HSE06 hybrid DFT predicts that a neutral Pt-on-Pd antisite in MgTiPtPd in F-43m (32-atom cell) has a N(E) within ~0.4 eV of EF of 0.545 states/eV per atom.

r2SCAN+D3(BJ)-ATM predicts that a (010)-oriented orthorhombic HgCd2Te3 surface in Imm2 (t_film = 13.8 Å) has an electron affinity (EA) of 4.1 eV.

r2SCAN meta-GGA gives monoclinic Zn3Cd3S4Se2 in Cm a directional harmonic mean hole mass ⟨1/mh*⟩⁻¹ of 0.381 m_0.

r2SCAN meta-GGA predicts that a (110)-oriented tetragonal SnPb3Se3Te surface in P4mm (t_film = 6.3 Å) has an electron affinity (EA) of 3.0 eV.

r2SCAN meta-GGA predicts that a (001)-oriented tetragonal AlZr4 surface in I4/m (t_film = 4.2 Å) has a workfunction of 3.3 eV.

r2SCAN meta-GGA predicts that a (100)-oriented monoclinic Pd6Ca2Sb surface in C2/m (t_film = 4.7 Å) has a theoretical bandgap of 0.0 eV.

DFT-LDA predicts that orthorhombic Ta4Ca4SO13 in Pmm2 (middle pair) has a theoretical largest gap near EF of 1.274 eV and a theoretical E_LUMO − E_HOMO of 1.274 eV.

GGA-PBEsol gives Pd substituting for Nb in fergusonite YNbO4 in C2/c (1 in 8) a ΔE_sub of 10.4 eV.

r2SCAN+rVV10 predicts that a Ta-on-Hf substitution in monoclinic TiZr3Hf2N6 in C2/m (1 in every 6 substituted) has a N(E) within ~0.4 eV of EF of 0.361 states/eV per atom.

r2SCAN+rVV10 predicts that Ti4Co5Cu in P4/mmm has a N(E) within ~0.2 eV of EF of 0.830 states/eV per atom.

WC gives a (001)-oriented NaCl-type PuSb surface (t_film = 15.4 Å) a N(E) within ~0.2 eV of EF of 4.820 states/eV per atom, a spin polarisation in the vicinity of the Fermi level of 97.19 % and a maximum spin magnetic moment on a single atom of 4.953 Bohr magnetons.

r2SCAN meta-GGA gives a Pd-on-Ru substitution (next to 8 Ru and 4 Ti) in tetragonal Ru6TaTi in P4/mmm (1 in every 24 substituted) a ΔE_sub of -0.1 eV.

r2SCAN+D3(BJ) predicts that a neutral Zr-on-Hf antisite in HfZr2S4Se2 in P-3m1 (63-atom cell) has a mean radial shift ⟨Δr⟩ of the defect's first neighbours (negative if inward) of 0.020 Å and a maximum change in position of a host atom of 0.021 Å.

r2SCAN meta-GGA gives a Bi-on-S substitution (site 7 of 8) in trigonal ZnS in P3m1 (1 in every 24 substituted) an a-axis lattice constant of 3.823 Å, a unit-cell edge length c of 25.22 Å, a mean distance between the dopant and its 4 nearest neighbours of 2.614 Å and an atomic volume change ΔΩ/Ω0 of 2.099 %.

r2SCAN+SOC predicts that a (110)-oriented orthorhombic Pd2MoGe3 surface in Pmc2_1 (t_film = 10.0 Å) (remark: doubtful: it includes the strain energy of another functional's geometry) has a surface energy of 1.5 J/m^2.

DFT-LDA gives a Zn-on-Ga substitution in orthorhombic GaKSb4 in Pnma (1 in every 8 substituted) (remark: doubtful: it includes the strain energy of another functional's geometry) a ΔE_sub of 0.7 eV.